Task: estimate the DFT-r2SCAN result for HfTiRh2Bi2 [Pm].
Answer: hydrostatic bulk modulus 138 GPa